Calculated properties

Task: estimate the DFT (r2SCAN) result for an O atom (bonded to 1 Ga and 2 Zn; 2.85 Å from the defect) at an O vacancy (charge +2; the missing O was bonded to 3 In; nearest metals In at 2.2 Å, In at 2.3 Å, In at 2.4 Å, Zn at 2.8 Å and Ga at 3.4 Å) in amorphous InGaZnO4 (cooled at 3 K/ps) (remark: such values missed their lab check; a learned potential made the glass; includes a lasting rearrangement of the glass).
Answer: ¹⁷O QCC (C_Q) 4.17 MHz and asymmetry ηQ of the quadrupole coupling tensor 0.27